Calculated properties

Experimentally, bulk MgTiO3 (geikielite, R-3) has a band gap of 3.7 eV. At the r2SCAN+rVV10 level, the triclinic MgTiO3(100) surface (P-1) (15.1 Å slab) shows a theoretical Eg (direct) of 4.010 eV.
According to HSEsol, monoclinic ZrSnSe4 (P2/c) has a theoretical Eg (direct) of 1.012 eV.